{"formula": "Na2Ti2As2O", "sg": "I4/mmm", "xc": "r²SCAN with the gap of HSE06, with independent particles", "film extinction coefficient at 365 nm": 2.05, "thin-film refractive index (n) at λ = 365 nm": 3.03}
{"formula": "ScOs3B4", "sg": "Cmcm, #63", "xc": "r²SCAN, with independent particles", "film extinction coefficient at 365 nm": 2.41, "thin-film refractive index (n) at λ = 365 nm": 3.95}
{"formula": "HoCu2In", "sg": "Fm-3m, #225", "xc": "r²SCAN+rVV10, with independent particles", "film extinction coefficient at 365 nm": 2.37, "thin-film refractive index (n) at λ = 365 nm": 2.47}
{"formula": "Mg3Ag2Ga9", "sg": "Immm, #71", "xc": "r²SCAN, with independent particles", "film extinction coefficient at 365 nm": 4.22, "thin-film refractive index (n) at λ = 365 nm": 1.39}